Simulation summary

Compound, Space group, Method, Result
BaFScSe₂, P4/mmm, DFT-r2SCAN, optical permittivity ε_opt 6.10; ionic dielectric constant 16.2; n 2.47; birefringence 0.516; below-gap reflectance 0.179; clamped-ion polarisability 18.0 Å³ per formula unit
BaCu(PO4)F, P212121, DFT-HSE06, optical permittivity ε_opt 2.97; n 1.72; birefringence 0.055; below-gap reflectance 0.071; clamped-ion polarisability 9.86 Å³ per formula unit
Ca₃Sb₂ (tricalcium diantimonide), Pnma, DFT-HSE06, optical permittivity ε_opt 8.64; n 2.94; birefringence 0.080; below-gap reflectance 0.242; clamped-ion polarisability 27.3 Å³ per formula unit
MgZnSe2, P-4m2, DFT-HSE06, optical permittivity ε_opt 5.07; n 2.25; birefringence 0.024; below-gap reflectance 0.148; clamped-ion polarisability 13.3 Å³ per formula unit